DFT results

Formula  Case  Method  Remark  TS imaginary frequency (lower bound) [cm⁻¹]
H-Ge(111) surface with each top Ge atom singly terminated  etch step (*Ge)GeH2F + HF(g) + H2O(g) → *GeH + GeH2F2(g) + H2O(g) (HF breaking the last Ge-Ge back bond, with H2O as the proton's relay), simulation cell of 1.25 nm²  r²SCAN+rVV10  the saddle covers only part of the step  210
Si(100)-(2×1), with one NH2 and one H on each dimer, and every NH2 on the same side of the row  reaction N-H* + SiH2(NEt2)2 → N-SiH2(NEt2)* + HNEt2 (first ligand exchange), 1.18 nm² cell  r²SCAN+rVV10  crowded by its periodic images; so low a frequency is only rough  83
a-SiO2 at a surface coverage of 4.1 OH/nm²  reaction O-SiMe2Cl* + H2O → O-SiMe2(OH)* + HCl (co-reactant's ligand exchange; following O-H* + SiMe2Cl2 → O-SiMe2Cl* + HCl; the grafted Si is bonded to one O of the surface), in-plane supercell area of 1.45 nm²  r²SCAN+rVV10  one patch of a glass that a learned potential made; so low a frequency is only rough  54